| Formula | System | Theory | Remark | Activation barrier from the separately adsorbed reactants [eV] |
|---|---|---|---|---|
| reaction Mo(N(CH3)2)4* + H* → Mo(N(CH3)2)3* + HN(CH3)2* on Mo(321) | - | r2SCAN+rVV10//rev-vdW-DF2 | the same calculation in rev-vdW-DF2 missed its lab check; the barrier may be far too high, as the path may not begin at the reactant's lowest pose; only an estimate, as no saddle converged | 1.05 |
| fluorine-assisted activation H₂* + F* → HF* + H* on Ir(211) precovered with 14.6 F per nm² | 1.09 nm² cell | optB88-vdW//rev-vdW-DF2 | the same calculation in rev-vdW-DF2 missed its lab check on clean surfaces' barriers; the layer rearranges into a higher form than its reference, and a lower one may exist; the layer has a lower arrangement that the search missed; a lower minimum lies just before the saddle | 0.11 |